We ran r2SCAN on a Si dangling bond with three N back-bonds where Al replaces the Si, near the Si3N4/Al0.25Ga0.75N interface on the polar faces (1.0 Å into amorphous Si3N4 from interface 2 (N face, (000-1), of Al0.25Ga0.75N)) (remark: one site in one model; not checked against measurements) and found that its passivation reaction energy (negative if exothermic) exchanging atoms with fcc Al and Si (Fermi level at mid-gap of Al0.25Ga0.75N) is -0.80 eV.